fluorine-terminated silicon (100) in the 2×1 reconstruction (one F at each end of every dimer), one impact of a neutral 75 eV Ar atom, incident along the normal, on a line that passes 1.31 Å from Si 2.5 Å below the top and 0.63 Å from Si 3.9 Å below the top, slab at 0 K, depths below the host's highest atom, negative above it by r2SCAN molecular dynamics (remark: one trajectory, not a mean) -> distance from the impinging particle to its closest neighbor after 0.7 fs of simulation time 3.23 angstrom, distance from the impinging particle to its closest neighbor after 4.1 fs of simulation time 2.77 angstrom, distance from the impinging particle to its closest neighbor after 7.5 fs of simulation time 2.39 angstrom, distance from the impinging particle to its closest neighbor after 11 fs of simulation time 2.16 angstrom, distance from the impinging particle to its closest neighbor after 14.4 fs of simulation time 2.14 angstrom, distance from the impinging particle to its closest neighbor after 17.9 fs of simulation time 2.33 angstrom
dimerized Si0.5Ge0.5(100) (2×1) with one Cl adsorbed on every dimer atom, one impact of a neutral 50 eV Ar atom, incident along the normal, aimed at a point 0.1 Å from the highest Si atom, on a line that passes 0.64 Å from Cl 1.9 Å above the top and 0.10 Å from Si at the top, slab at 0 K, depths below the host's highest atom, negative above it by r2SCAN molecular dynamics (remark: one trajectory, not a mean) -> distance from the impinging particle to its closest neighbor after 0.8 fs of simulation time 3.68 angstrom, distance from the impinging particle to its closest neighbor after 5 fs of simulation time 3.04 angstrom, distance from the impinging particle to its closest neighbor after 9.2 fs of simulation time 2.42 angstrom, distance from the impinging particle to its closest neighbor after 13.5 fs of simulation time 1.83 angstrom, distance from the impinging particle to its closest neighbor after 18.5 fs of simulation time 1.44 angstrom, distance from the impinging particle to its closest neighbor after 26 fs of simulation time 2.00 angstrom
monoclinic-phase HfO2(-111) without adsorbates, one impact of a neutral 25 eV Xe atom, incident along the normal, aimed at a point 0.1 Å from the highest Hf atom, on a line that passes 1.69 Å from O at the top and 0.10 Å from Hf 0.9 Å below the top, slab at 0 K, depths below the host's highest atom, negative above it by r2SCAN molecular dynamics (remark: one trajectory, not a mean) -> distance from the impinging particle to its closest neighbor after 1.3 fs of simulation time 4.22 angstrom, distance from the impinging particle to its closest neighbor after 11.6 fs of simulation time 3.66 angstrom, distance from the impinging particle to its closest neighbor after 22.3 fs of simulation time 3.11 angstrom, distance from the impinging particle to its closest neighbor after 33 fs of simulation time 2.63 angstrom, distance from the impinging particle to its closest neighbor after 43.8 fs of simulation time 2.24 angstrom, distance from the impinging particle to its closest neighbor after 55.7 fs of simulation time 1.89 angstrom